DFT results

Within r2SCAN+rVV10, Li$_{2}$Ge$_{3}$Br$_{8}$ (#12) is found to have a m$_{e}$* along b of 0.35 m0, an effective electron mass at 4° to the c direction of 0.44 m0 and a m$_{e}$* (4° from a*) of 1.4 m0.

Within r2SCAN meta-GGA, PdNi$_{3}$TiZr$_{2}$As$_{4}$ (#6) is found to have a ħω_p of 1.13 eV, a root-mean-square Fermi velocity of 2.32 ×10⁵ m/s, an interconnect figure of merit ρλ of 94.2 ×10⁻¹⁶ Ω m², a minimum plasma frequency of 0.95 eV, a maximum plasma frequency of 1.24 eV and a product of bulk resistivity and mean free path (ρ$_{0λ}$) along the optimal axis of 81.7 ×10⁻¹⁶ Ω m².

La2Pt6GeB (I4mm) was studied in r2SCAN meta-GGA, where its color coordinate L* equals 78, its a* (CIELAB colour) equals 2, its CIELAB b* (+ yellow, − blue) equals 2 and its C*$_{ab}$ equals 3.

Within r2SCAN+rVV10, Se$_{2}$S (#4) is found to have a single-crystal elastic constant C46 of -0.3 GPa.

PtRhZrMg (#216) was studied in r2SCAN meta-GGA, where its reflectance (λ = 450 nm) equals 41 %, its reflectance (λ = 550 nm) equals 39 %, its reflectance (λ = 633 nm) equals 39 % and its reflectance (λ = 650 nm) equals 40 %.

Within r2SCAN meta-GGA, Fe2RuIr9 (P4/mmm) is found to have an E$_{f}$ of -0.08 eV atom⁻¹.

Within r2SCAN+U, Li$_{2}$CoSiO$_{4}$ (lithium cobalt silicate) (#33) is found to have an electron effective mass m* of 42.00 m0.

Within r2SCAN meta-GGA, LaMgNi2 (Pnma) is found to have a mean atoms-in-molecules (AIM) basin volume for La of 23.1 Å³, a mean atoms-in-molecules (AIM) basin volume for Mg of 7.6 Å³ and a mean atoms-in-molecules (AIM) basin volume for Ni of 23.6 Å³.